{"compound": "m-hafnium oxide", "system": "Ba–Li defect pair (Ba_{Hf}–Liᵢ)", "method": "HSE06", "metastable charge-state transition level (0/-) referenced to the VBM [eV]": 1.34, "metastable charge-state transition level (0/-) under the CBM [eV]": 4.35}